formula	space group	system	functional	result
Sn2AsSe	R-3m, No. 166	-	HSE06	density of states within about 0.2 eV of the Fermi level 0.469 states/eV per atom; mean Fermi velocity 7.294 10⁵ m/s
Ca3SiO	Imma, No. 74	+2% isotropic strain within the (001) plane	HSE06	longest distance from Ca to its first shell of neighbours 2.409 Å; strain normal to the (001) plane -0.844 %